Computed values

crystal  symmetry  system  method  remark  net spin moment of the cell [μB]  largest spin moment on one atom [μB]
AsPN₂F₄  Cm  Si replacing N (site 1 of 2), substitution level 1/6  PBEsol+D3(BJ)  -  1  0.235
zinc silicon nitride  R3m  B replacing Si, doped with 25% boron  DFT-PBE  doubtful  0.166  0.021
In₂Al₅As₇  I4̄m2  neutral Al-on-As antisite (site 4 of 4), cell size N_atoms = 28  DFT-PBEsol  doubtful  0.496  0.044
sinoite (disilicon dinitride oxide)  -  P replacing O, doped with 25% phosphorus  WC  -  1  0.323